Simulation summary

Calculations on N incorporated on the O sublattice next to Y incorporated on the Hf sublattice in monoclinic HfO2 (P21/c) (charge -1, spin 1/2, on the O site with 4 Hf at a mean 2.20 Å, about C1 symmetry, nucleus: O with 2 Hf at 2.00 to 2.08 Å and 1 Y at 2.16 Å, 2.67 Å from the atom with the most spin) with DFT-HSE06 (remark: this charge is never the stable one) yield a principal ¹⁷O hyperfine value (smallest in size) of -2.80 MHz, a principal ¹⁷O hyperfine value (middle in size) of -2.93 MHz, a principal ¹⁷O hyperfine value (largest in size) of -16.0 MHz and a core-polarization part of the isotropic ¹⁷O hyperfine coupling of 3.33 MHz.

With DFT-HSE06, we obtain for Zn incorporated on the Al sublattice next to a vacant Al site in α-Al2O3 (R-3c) (charge -2, spin 1, about C1 symmetry, nucleus: O with 3 Al at 1.87 to 1.93 Å, with the most spin) a principal ¹⁷O hyperfine value (smallest in size) of 35.4 MHz, a principal ¹⁷O hyperfine value (middle in size) of 35.6 MHz, a principal ¹⁷O hyperfine value (largest in size) of -148 MHz and a core-polarization part of the isotropic ¹⁷O hyperfine coupling of 51.3 MHz.